First-principles data

SnTa3 [Pm-3n], (110) in-plane biaxial strain of -2% by GGA-PBEsol -> electronic DOS in a window of about ±0.2 eV centered on the Fermi energy 1.015 states/eV per atom, strain-induced change in total energy 9.576 meV per atom, average in-plane normal stress (+ tensile, − compressive) -4.781 GPa
B2 FeSi, -1% strain applied along the [001] axis by N12 -> electronic DOS in a window of about ±0.2 eV centered on the Fermi energy 0.386 states/eV per atom, strain-induced change in total energy 1.474 meV per atom, uniaxial stress σ (positive in tension) -4.074 GPa
CoNiRhV [Pmmm], in the VRhCoPt lattice by r²SCAN (remark: doubtful) -> electronic DOS in a window of about ±0.2 eV centered on the Fermi energy 0.616 states/eV per atom, average electron speed at the Fermi level 3.048 10⁵ m/s, spin polarization near the Fermi level -86.95 %, largest atomic spin magnetic moment 1.771 μ_B
La2Mn3ZnSn4 [P-4m2], on the lattice of La2Mn3ZnGe4 by BEEF-vdW -> electronic DOS in a window of about ±0.2 eV centered on the Fermi energy 0.663 states/eV per atom, spin polarization near the Fermi level -30.86 %, largest atomic spin magnetic moment 2.888 μ_B
Ge5MoNb2Si [C2] by r²SCAN -> electronic DOS in a window of about ±0.2 eV centered on the Fermi energy 0.332 states/eV per atom, G_VRH 125.9 GPa, E_Hill 301.3 GPa, ν (Hill average) 0.197, polycrystalline longitudinal elastic wave velocity v_l 6.456 km/s, polycrystalline transverse sound velocity 3.966 km/s
AlAuMnNi [Pmmm], in the MnRhNiAl lattice by GGA-PBEsol -> electronic DOS in a window of about ±0.2 eV centered on the Fermi energy 0.620 states/eV per atom, average electron speed at the Fermi level 3.922 10⁵ m/s, spin polarization near the Fermi level -51.19 %, largest atomic spin magnetic moment 3.343 μ_B, MAE per atom (> 0 for easy axis) -0.033 meV per atom, K_u -0.420 MJ/m³
anti-NiAs-type NNb, sheared by +3.38% between the [0001] and [1-100] axes by r²SCAN-L -> electronic DOS in a window of about ±0.2 eV centered on the Fermi energy 0.196 states/eV per atom, average electron speed at the Fermi level 4.234 10⁵ m/s, strain-induced change in total energy 7.677 meV per atom, shearing stress (τ) 6.772 GPa
TaMoCo5Pt [P4/mmm] by r²SCAN+rVV10 -> electronic DOS in a window of about ±0.2 eV centered on the Fermi energy 0.384 states/eV per atom, spin polarization near the Fermi level -36.34 %, largest atomic spin magnetic moment 0.641 μ_B
B20 CrGe [P2_13] by HSE (remark: doubtful: the cells may be in different spin or electronic states, so their differences needn't come from the stated change) -> electronic DOS in a window of about ±0.2 eV centered on the Fermi energy 0.555 states/eV per atom, spin polarization near the Fermi level -32.07 %, largest atomic spin magnetic moment 3.570 μ_B
FeCuSb2O6 [R3] by WC -> electronic DOS in a window of about ±0.2 eV centered on the Fermi energy 0.154 states/eV per atom, spin polarization near the Fermi level 13.99 %, largest atomic spin magnetic moment 3.614 μ_B
Mo5Ru3Ni2 [Cm], at 7.5 GPa by HSE -> electronic DOS in a window of about ±0.2 eV centered on the Fermi energy 0.632 states/eV per atom
Ag2Au5Mg [I4/mmm] by WC -> electronic DOS in a window of about ±0.2 eV centered on the Fermi energy 0.284 states/eV per atom
AlLaSi2 [P-3m1] by r²SCAN-L -> electronic DOS in a window of about ±0.2 eV centered on the Fermi energy 0.301 states/eV per atom
P5Sc4Ta [Immm] by r²SCAN-L -> electronic DOS in a window of about ±0.2 eV centered on the Fermi energy 0.259 states/eV per atom
CuNi [Pm-3m] by GGA-PBEsol -> electronic DOS in a window of about ±0.2 eV centered on the Fermi energy 1.587 states/eV per atom, average electron speed at the Fermi level 1.842 10⁵ m/s, spin polarization near the Fermi level -44.78 %, largest atomic spin magnetic moment 0.184 μ_B
Bi2FeScO6 [P4/mmm] by GGA-PBEsol (remark: doubtful) -> electronic DOS in a window of about ±0.2 eV centered on the Fermi energy 0.500 states/eV per atom, largest atomic spin magnetic moment 1.784 μ_B
CoPd [Pmma], (001) in-plane biaxial strain of -1.5% by rMS-RPBEl -> electronic DOS in a window of about ±0.2 eV centered on the Fermi energy 0.668 states/eV per atom, average electron speed at the Fermi level 3.876 10⁵ m/s, spin polarization near the Fermi level -60.64 %, largest atomic spin magnetic moment 2.062 μ_B; vs expt.: unstrained CoPd (phase not stated): ordered moment 2 μB (for Co, neutron diffraction)
Ge3LaRu [I4mm], in the LaFeGe3 lattice by r²SCAN -> electronic DOS in a window of about ±0.2 eV centered on the Fermi energy 0.347 states/eV per atom
AcCoO6Ru [P312], (10-10) in-plane biaxial strain of -2% by GGA-PBEsol -> electronic DOS in a window of about ±0.2 eV centered on the Fermi energy 0.509 states/eV per atom, spin polarization near the Fermi level 52.54 %, largest atomic spin magnetic moment 1.200 μ_B, strain-induced change in total energy 6.452 meV per atom, average in-plane normal stress (+ tensile, − compressive) -3.748 GPa
HfZn [P4/nmm] by HSEsol -> electronic DOS in a window of about ±0.2 eV centered on the Fermi energy 0.427 states/eV per atom, average electron speed at the Fermi level 5.748 10⁵ m/s
Al2FeMn3Zn2 [Fmmm] by LDA (VWN) -> electronic DOS in a window of about ±0.2 eV centered on the Fermi energy 0.624 states/eV per atom, spin polarization near the Fermi level -36.19 %, largest atomic spin magnetic moment 2.450 μ_B
Nb [Fd-3m] by revTPSS -> electronic DOS in a window of about ±0.2 eV centered on the Fermi energy 0.990 states/eV per atom
LaErCu2Si2 [P-3m1] by HISS -> electronic DOS in a window of about ±0.2 eV centered on the Fermi energy 0.194 states/eV per atom, spin polarization near the Fermi level 12.04 %, largest atomic spin magnetic moment 3.024 μ_B
Al2Fe3Mn [Cmmm] by vdW-DF2 -> electronic DOS in a window of about ±0.2 eV centered on the Fermi energy 1.006 states/eV per atom, spin polarization near the Fermi level 39.32 %, largest atomic spin magnetic moment 1.506 μ_B
C3Pb3Si2 [Fmm2] by GGA-PBEsol -> electronic DOS in a window of about ±0.2 eV centered on the Fermi energy 0.530 states/eV per atom
NbWGe2Si2 [C2/m], at 2.5 GPa by v2-sregTM -> electronic DOS in a window of about ±0.2 eV centered on the Fermi energy 0.254 states/eV per atom
Co2Y3Zn4 [P-6] by HSE -> electronic DOS in a window of about ±0.2 eV centered on the Fermi energy 0.571 states/eV per atom
AuPb2Pt [P-3m1] by rMS-RPBEl -> electronic DOS in a window of about ±0.2 eV centered on the Fermi energy 0.431 states/eV per atom, average electron speed at the Fermi level 8.695 10⁵ m/s
CdSe2Te3Zn4 [C2/m], 1.5 GPa by r²SCAN -> electronic DOS in a window of about ±0.2 eV centered on the Fermi energy 0.224 states/eV per atom
B2C2La3N2 [C2/m], +1% (100) biaxial strain, out-of-plane dimension fixed by rMS-RPBEl -> electronic DOS in a window of about ±0.2 eV centered on the Fermi energy 0.227 states/eV per atom
Ag3Ba2NiSi2 [P3m1], in the Ba2NiCu3Si2 lattice by r²SCAN -> electronic DOS in a window of about ±0.2 eV centered on the Fermi energy 0.423 states/eV per atom, E_Hill 89.72 GPa, C13 70.77 GPa, C33 128.1 GPa, C44 21.13 GPa
FeRh5 [P4/mmm] by DFT-LDA (remark: not the ground state) -> electronic DOS in a window of about ±0.2 eV centered on the Fermi energy 1.289 states/eV per atom, spin polarization near the Fermi level 4.21 %, largest atomic spin magnetic moment 2.334 μ_B